First-principles data

Formula	Symmetry	Case	Method	Remark	Result	measured
Ba2CaUO6	P21/c	-	r2SCAN	-	barium phonon band centre 94 cm^-1; calcium phonon band centre 244 cm^-1; uranium phonon band centre 170 cm^-1; oxygen phonon band centre 337 cm^-1	-
Hf3ZrO8	P-1	at 300 K	r2SCAN	-	phononic part of the thermal conductivity for heat flow along the crystallographic a axis 9.6 W/m·K; lattice thermal conductivity κl in the b direction 8.4 W/m·K; lattice thermal conductivity along the c axis 10 W/m·K	-
tetragonal VLaO4	-	-	r2SCAN	-	VBM shift per unit temperature at 300 K excluding lattice expansion 0.41 meV/K; shift of the valence band top due to zero-point vibrations in a fixed cell 241 meV; valence band edge shift at 300 K (fixed lattice) 316 meV	-
orthorhombic SnSr2SbS5	Cmc21, #36	-	r2SCAN+rVV10	has imaginary modes; without LO-TO splitting	highest phonon wavenumber at q = 0 (without LO–TO splitting) 339 cm^-1	-
rhombohedral BiAgS2	R-3m, #166	conduction electrons	r2SCAN+SOC	The undoped crystal's own electrons and holes change the coefficient by 10 μV/K or more up to 10¹⁹ per cm³ at 600 K and up to 10²⁰ at 900 K, and the second set's often at heavier doping and lower temperature too. Those values, of which some even have their sign reversed, hang on the gap, and on giving electrons and holes the same relaxation time. r2SCAN usually makes a gap too narrow. HSE06 gives these bands a gap of 0.67 eV	thermoelectric power at 600 K and a carrier density of 1e+18 cm⁻³ 5 μV/K; thermoelectric power at 600 K and a carrier density of 1e+19 cm⁻³ -278 μV/K; thermoelectric power at 600 K and a carrier density of 1e+20 cm⁻³ -147 μV/K; thermoelectric power at 600 K and a carrier density of 1e+21 cm⁻³ -63 μV/K	-
A-type Eu2O3	P-3m1	at 300 K	r2SCAN	-	median mean free path (MFP) of heat-conducting phonons 22 nm; median group velocity of heat-carrying phonons 2.9 km s⁻¹; median τ of heat-carrying phonons 7.5 ps	-
YAuTe2	Ima2	-	r2SCAN+rVV10 and r2SCAN	-	elastic modulus c11 111 GPa; elastic modulus c12 45.1 GPa; elastic modulus c13 26.5 GPa; elastic modulus c22 107 GPa; elastic modulus c23 28.3 GPa; elastic modulus c33 64.0 GPa	-
Hf2FePdSb2	I-42d	-	r2SCAN+SOC	The undoped crystal's own electrons and holes change the coefficient by 10 μV/K or more up to 10¹⁹ per cm³ at 900 K, and the second set's often at heavier doping and lower temperature too. Those values hang on the gap, and on giving electrons and holes the same relaxation time. HSE06 gives these bands a gap of 1.20 eV	Seebeck coefficient at zero doping and T = 600 K -180 μV/K; Seebeck coefficient at zero doping and T = 900 K -147 μV/K	-
β1-Ni3Si	-	-	r2SCAN	-	high-energy cut-off of the phonon spectrum 44 meV	-
ilmenite TiNiO3	-	1s core orbital of oxygen	r2SCAN+U	-	core-level binding energy referenced to the VBM 528.06 eV	-
orthorhombic CrDyO3	-	-	r2SCAN+U	-	vibrational contribution to the free energy at 50 K 68 meV/atom; vibrational contribution to the free energy at 100 K 66 meV/atom; vibrational contribution to the free energy at 200 K 58 meV/atom; vibrational contribution to the free energy at 298 K 43 meV/atom; vibrational contribution to the free energy at 600 K -40 meV/atom; vibrational contribution to the free energy at 1000 K -204 meV/atom	-
monoclinic Y2CaTe4	P2/m, #10	hole-type charge carriers	HSE06+SOC	-	thermoelectric power at 900 K and a carrier density of 1e+18 cm⁻³ 518 μV/K; thermoelectric power at 900 K and a carrier density of 1e+19 cm⁻³ 381 μV/K; thermoelectric power at 900 K and a carrier density of 1e+20 cm⁻³ 204 μV/K; thermoelectric power at 900 K and a carrier density of 1e+21 cm⁻³ 67 μV/K	-
tetragonal SnZn2SiP4	I-4, #82	at 600 K	r2SCAN	-	κL 12 W/m·K; κ_lat without phonon-isotope scattering 13 W/m·K; κL at 100 nm grain size 4.5 W/m·K; lattice heat diffusivity 6.5 mm²/s; ρc_v 1.93 MJ/(m³ K); specific-heat-weighted anharmonic phonon linewidth in percent of frequency 1.9	-
orthorhombic ZrHfO4	Cmmm, #65	conduction electrons	r2SCAN+SOC	-	thermoelectric power at 600 K and a carrier density of 1e+18 cm⁻³ -703 μV/K; thermoelectric power at 600 K and a carrier density of 1e+19 cm⁻³ -505 μV/K; thermoelectric power at 600 K and a carrier density of 1e+20 cm⁻³ -309 μV/K; thermoelectric power at 600 K and a carrier density of 1e+21 cm⁻³ -137 μV/K	-
monoclinic ScAsO3	C2/c, #15	at 600 K	r2SCAN	-	ω at 50% κph accumulation 58 cm^-1; ω at 90% κph accumulation 204 cm^-1	-
Ca2InMoO6	P21/c	-	r2SCAN+U and HSE06	-	electronic contribution to the dielectric constant 4.47; lattice contribution to the static dielectric constant 18.8; refraction index 2.11; optical birefringence 0.044; R (below Eg) 0.128; electronic polarizability volume 15.8 Å³ per formula unit	-
monoclinic CuAg6F8	C2/m, #12	-	r2SCAN	has imaginary modes; may be too low, without LO-TO splitting	upper limit of the phonon spectrum 487 cm^-1	-
α-Bi2O5Se	Aem2, #39	3d5/2 core orbital of selenium	HSE06	-	core-level binding energy referenced to the VBM 55.80 eV	-
tetragonal MnCoMg6O8	P4/mmm, #123	at 600 K	r2SCAN+U	-	phononic part of the thermal conductivity for heat flow along the crystallographic a axis 12 W/m·K; lattice thermal conductivity κl in the b direction 12 W/m·K; lattice thermal conductivity along the c axis 12 W/m·K	-
tetragonal NbRb2Cl6	I4/mmm, #139	-	HSE06	-	electronic contribution to the dielectric constant 3.03; refraction index 1.74; optical birefringence 0.022; R (below Eg) 0.073; electronic polarizability volume 23.8 Å³ per formula unit	-
CsCr(CO3)2	R-3	-	r2SCAN+U	without LO-TO splitting	highest phonon wavenumber at q = 0 (without LO–TO splitting) 1414 cm^-1	-
Ca6MnO8	Fm-3m	-	r2SCAN+U	-	vibrational contribution to the free energy at 50 K 60 meV/atom; vibrational contribution to the free energy at 100 K 60 meV/atom; vibrational contribution to the free energy at 200 K 52 meV/atom; vibrational contribution to the free energy at 298 K 37 meV/atom; vibrational contribution to the free energy at 600 K -47 meV/atom; vibrational contribution to the free energy at 1000 K -214 meV/atom	-
ZnV2Te2O10	P-1	at 600 K	r2SCAN	-	a-axis lattice thermal conductivity of a single 100 nm grain 1.4 W/m·K; b-axis lattice thermal conductivity of a single 100 nm grain 2.1 W/m·K; lattice thermal conductivity along the c axis within a single 100 nm grain 1.6 W/m·K	-
Gd2S3-type Y2O3	Pnma, #62	-	r2SCAN	-	√⟨u_a²⟩ of Y at 298 K 0.066 Å; √⟨u_b²⟩ of Y at 298 K 0.060 Å; Y c-axis RMS displacement at 298 K 0.070 Å; √⟨u_a²⟩ of O at 298 K 0.078 Å; √⟨u_b²⟩ of O at 298 K 0.076 Å; O c-axis RMS displacement at 298 K 0.088 Å	-
tetragonal Zn3MgSe4	I-42m, #121	conduction electrons	HSE06+SOC	-	thermoelectric power at 300 K and a carrier density of 1e+18 cm⁻³ -257 μV/K; thermoelectric power at 300 K and a carrier density of 1e+19 cm⁻³ -95 μV/K; thermoelectric power at 300 K and a carrier density of 1e+20 cm⁻³ -25 μV/K	-
cubic FeMg2H6	Fm-3m, #225	-	r2SCAN	-	energy above the convex hull 0.0 meV/atom; cohesive energy Ec 2.78 eV/atom; density ρ 2.85 g cm⁻³	density 2.74 g/cm³
CuZn3InS5	P1	holes	r2SCAN+SOC	The undoped crystal's own electrons and holes change the coefficient by 10 μV/K or more up to 10¹⁸ per cm³ at 900 K, and the second set's often at heavier doping and lower temperature too. Those values hang on the gap, and on giving electrons and holes the same relaxation time. r2SCAN usually makes a gap too narrow. HSE06 gives these bands a gap of 2.18 eV	thermoelectric power at 600 K and a carrier density of 1e+18 cm⁻³ 698 μV/K; thermoelectric power at 600 K and a carrier density of 1e+19 cm⁻³ 500 μV/K; thermoelectric power at 600 K and a carrier density of 1e+20 cm⁻³ 306 μV/K; thermoelectric power at 600 K and a carrier density of 1e+21 cm⁻³ 132 μV/K	-
LiCo5S8	F-43m	-	r2SCAN	-	upper limit of the phonon spectrum 466 cm^-1; average phonon frequency ⟨ω⟩ 272 cm^-1; Debye temperature from the mean lattice vibrational frequency 522 K; widest gap in the phonon density of states 71 cm^-1; vibrational zero-point energy 50.6 meV/atom; specific heat capacity at constant volume cV (T = 298 K) 0.537 J/(g K)	-
orthorhombic ScY3O6	Cmc21, #36	hole-type charge carriers	HSE06+SOC	-	peak relaxation-time-normalized power factor at 300 K 11 ×10¹⁰ W/(m K² s); peak relaxation-time-normalized power factor at 600 K 18 ×10¹⁰ W/(m K² s); peak relaxation-time-normalized power factor at 900 K 25 ×10¹⁰ W/(m K² s)	-
monoclinic GeSi2As3	C2/m, #12	hole-type charge carriers	HSE06+SOC	-	thermoelectric power at 600 K and a carrier density of 1e+18 cm⁻³ 588 μV/K; thermoelectric power at 600 K and a carrier density of 1e+19 cm⁻³ 390 μV/K; thermoelectric power at 600 K and a carrier density of 1e+20 cm⁻³ 192 μV/K; thermoelectric power at 600 K and a carrier density of 1e+21 cm⁻³ 33 μV/K	-
orthorhombic SnTe	Pnma, #62	-	HSE06+SOC	-	intrinsic Seebeck coefficient along the c axis at 300 K 636 μV/K; intrinsic Seebeck coefficient along the c axis at 600 K 371 μV/K; intrinsic Seebeck coefficient along the c axis at 900 K 257 μV/K	-
orthorhombic AlBS3	Cmc21, #36	at 300 K	r2SCAN+rVV10	-	cubic force at classical thermal amplitudes (% of harmonic) 14; 4ph percentage of the scattering rate of heat-carrying modes 3; percentage of κ_lat carried by phonon coherences 1	-